Computed values

When MnK6Sb5S12 (C2, #5) is calculated with r2SCAN+rVV10, the shear modulus G is 9 GPa and the Young's modulus is 23 GPa.
When Zn2Na2TeO6 (C2221, #20) is calculated with r²SCAN, the formation energy is -1.59 eV/atom.
When In2Tl2Na2RbI7 (I4/mmm, #139) is calculated with r²SCAN, the magnetic moment per atom is 0.00 μ_B/atom.
When orthorhombic perovskite barium zirconium trisulfide is calculated with r2SCAN+rVV10, the bulk modulus is 79 GPa.
We ran r²SCAN on GaNbTi3Ge7 (C2, #5) and found that its magnetic moment per atom is 0.00 μ_B/atom.
When WTaY5O12 (P-1, #2) is calculated with G0W0 with spin-orbit coupling, the calculated VBM–CBM gap is 2.07 eV.
We ran r²SCAN on a (310)-oriented surface of Zn2Ag3Cu (C2/m, #12) and found that its work function φ is 4.62 eV.
We ran r2SCAN+rVV10 on Sn2InTe2I (Cmcm, #63) and found that its shear modulus G is 16 GPa and its Young's modulus is 39 GPa.
When vanadium(II) oxide (C2/m, #12) is calculated with r²SCAN, the magnetic moment per atom is 0.00 μ_B/atom.
We ran r2SCAN+rVV10 on ZnCdAgTe3 (P-3m1, #164) and found that its mass per unit volume is 6.18 g/cm3, its energy relative to the most stable decomposition products is 110 meV per atom, its E_coh is 2.54 eV/atom and its density of states at the Fermi level is 0.46 per eV per atom.
When ScZrAsP (P4/nmm) is calculated with r2SCAN+rVV10, the shear modulus G is 75 GPa and the Young's modulus is 186 GPa.
We ran r²SCAN on Rb2BaW2O8 (R-3m) and found that its formation energy is -2.60 eV/atom.
We ran HSE06 on Na2CaCu2Si2Se6 (C2) and found that its calculated VBM–CBM gap is 2.98 eV.
We ran r²SCAN on Ga2RhNi (Fm-3m, #225) and found that its mass per unit volume is 9.70 g/cm3, its energy relative to the most stable decomposition products is 85 meV per atom, its E_coh is 4.41 eV/atom and its density of states at the Fermi level is 0.62 per eV per atom.
We ran r²SCAN on Li2SrOsSi (P4/nmm) and found that its bulk modulus is 33 GPa.
When VTi4C2N3 (R-3m, #166) is calculated with r²SCAN, the cell volume per atom is 9.5 Å³ per atom.
We ran r2SCAN+U on Mn2InTaO6 (R3) (elements: metals) and found that its lowest antisite pair formation energy is 0.11 eV.
We ran r²SCAN on Rh4Sc2SrBa (P4/mmm, #123) and found that its cell volume per atom is 20.0 Å³ per atom.
When SnCr3C6SbTe2 (P3m1, #156) is calculated with SCAN, the mass per unit volume is 5.04 g/cm3 and the density of states at the Fermi level is 0.21 per eV per atom.
When TiSc3As4 (Cmmm, #65) is calculated with r²SCAN, the cell volume per atom is 19.6 Å³ per atom.
When Pd10NiBi5Te7 (P3m1, #156) is calculated with r²SCAN, the shear modulus G is 23 GPa and the Young's modulus is 62 GPa.
We ran r²SCAN on interstitial He in Ti8Al4CN3 (P-3m1) and found that its change in total magnetization of the cell upon insertion of one He atom is 0.00 μ_B.
We ran r²SCAN on interstitial H in FeNi2Pd3 (Cmmm) (remark: in a cell of 12 atoms) and found that its single-atom hydrogen binding energy in the host is -0.15 eV and its lattice volume expansion due to a single hydrogen interstitial is 2.7 Å^3.
When FeTbSi (P4/nmm, #129) is calculated with r²SCAN, the cell volume per atom is 18.2 Å³ per atom.